DFT results

| compound | symmetry | method | remark | calculated gap between filled and empty bands at the mesh's k-points, which can be wider than the band gap (0 if under 0.1 eV) [eV] |
|---|---|---|---|---|
| orthorhombic CrBiSr2O5 | No. 46 | PBE+U | - | 0.42 |
| rhombohedral NiCa2B6O12 | No. 148 | PBE+U | - | 4.68 |
| orthorhombic Mn2Ag2Si2O7 | No. 40 | DFT-r2SCAN | - | 1.32 |
| monoclinic Co2Na7KO6 | No. 12 | PBE+U | - | 1.28 |
| tetragonal Pb2Ni4Gd | No. 140 | PBE+U | - | 0.00 |
| Nd2Ni17C3 | R-3m | DFT-PBE | 4f levels left out | 0.00 |
| K2CrTa5O15 | Cmmm | PBE+U | - | 0.58 |
| BaCr2Fe2O7 | R32 | PBE+U | - | 1.99 |
| TlFe5O8 | C2/m | PBE+U | - | 0.82 |
| orthorhombic Ni2Pd7La2Sb3 | No. 63 | DFT-PBE | - | 0.00 |
| monoclinic ZnMnTe3O8 | No. 5 | PBE+U | - | 2.61 |
| orthorhombic Eu2ErSi4 | No. 63 | PBE+U | 4f levels left out | 0.00 |
| TmMn2Al10 | Cmcm | DFT-PBE | 4f levels left out | 0.00 |
| orthorhombic Al3Fe2Sm | No. 57 | DFT-PBE | 4f levels left out | 0.00 |
| G-phase Al16Ni7Ti6 | - | DFT-PBE | - | 0.00 |
| cubic Al13V4Ge4 | No. 216 | DFT-PBE | - | 0.00 |
| monoclinic VLaSr3O6 | No. 15 | PBE+U | - | 1.92 |
| orthorhombic Cr2TiNa2O7 | No. 69 | PBE+U | - | 0.35 |
| orthorhombic NiIrO4 | No. 65 | PBE+U | - | 0.00 |
| monoclinic CoFeMg8O10 | No. 8 | PBE+U | - | 1.49 |
| tetragonal BiCo2NaO6 | No. 99 | DFT-r2SCAN | - | 0.31 |
| Cr5Ga2B3 | R-3m | DFT-PBE | - | 0.00 |
| orthorhombic Ni2Nd3SrO8 | No. 38 | PBE+U | 4f levels left out | 0.55 |
| monoclinic TiBi2CoO6 | No. 15 | PBE+U | - | 2.26 |